Calculated properties

| Crystal | Space group | Case | Method | Result |
|---|---|---|---|---|
| MnIF | P21/c | - | r²SCAN+U+rVV10 | abs(CQ) for I 113 MHz; highest-frequency I NQR line 30.9 MHz; principal component of the electric field gradient at the fluorine site -5.33 ×10²¹ V/m²; quadrupole asymmetry parameter for fluorine 0.16 |
| Y6SbAs2P3 | C2/m | - | DFT (r2SCAN) | mean Bader charge on yttrium atoms 1.83 e; mean Bader charge on antimony atoms -1.65 e; mean Bader charge on arsenic atoms -1.82 e; mean Bader charge on phosphorus atoms -1.89 e |
| AlSnSe | R-3m | Mössbauer hyperfine parameters of 119Sn | r²SCAN+rVV10 | Sn Mössbauer isomer shift with respect to CaSnO3 or SnO2 1.85 mm/s; electric quadrupole splitting at the tin nucleus 0.26 mm/s; principal component of the electric field gradient at the tin site -3.10 ×10²¹ V/m²; quadrupole asymmetry parameter for tin 0.00 |
| Na3Nd2YS6 | C2/m | - | DFT (r2SCAN) | effective hole mass along the ab-plane normal 1.0 m_0; effective mass of holes in the b direction 1.7 m_0; hole effective mass along [100] 1.8 m_0 |
| Ba2BiAt | R-3m | - | r²SCAN+rVV10 | effective mass of electrons 0.39 m_0 |
| Y3ScMg6 | P21/m | - | DFT (r2SCAN) | bulk resistivity times mean free path along the axis where the product is largest 29.9 ×10⁻¹⁶ Ω m²; transport spin polarization Pt 5 % |
| YPt6Ga | P4/mmm | - | DFT (r2SCAN) | unscreened Drude plasma frequency ħω_p 4.32 eV; minimum unscreened ħω_p over polarizations 4.22 eV; solar absorptance at zero transmittance 42 %; T_lum (film thickness 10 nm) 16 %; hyperbolic window width 0.00 eV; mean interband ε″ (800–2500 nm) 30 |
| La3Pd2CuAl3 | P-62m | - | DFT (r2SCAN) | n(La 5d) per atom summed over filled states 2.2; centre of gravity of the occupied La 5d states with respect to the Fermi energy -2.28 eV; n(La 4f) per atom summed over filled states 0.2; centre of gravity of the occupied La 4f states with respect to the Fermi energy -1.81 eV; n(Pd 4d) per atom summed over filled states 9.2; centre of gravity of the occupied Pd 4d states with respect to the Fermi energy -3.47 eV |
| SrLaNiRuO6 | Pc | - | r²SCAN+U | average spin moment ms per Ni site including the moments it induces 2 μ_B; average spin moment ms per Ru site including the moments it induces 3 μ_B |
| Co3Mn2Cr3O16 | Cm | - | r²SCAN+U | mean Bader charge on cobalt atoms 1.68 e; mean Bader charge on manganese atoms 2.02 e; mean Bader charge on chromium atoms 2.06 e; mean Bader charge on oxygen atoms -0.95 e |
| YRh2Sb2 | P4/nmm | - | DFT (r2SCAN) | mean Bader charge on yttrium atoms 1.77 e; mean Bader charge on rhodium atoms -0.92 e; mean Bader charge on antimony atoms 0.03 e |
| FeSeO4 (ferrous selenate) | Cmcm | - | r²SCAN+U | Pugh's ratio B/G 1.85; longitudinal sound velocity 5.11 km/s; shear sound velocity 2.87 km/s; average sound velocity 3.19 km/s; Debye characteristic temperature 408 K; minimum lattice thermal conductivity κ_min 1.1 W/m-K |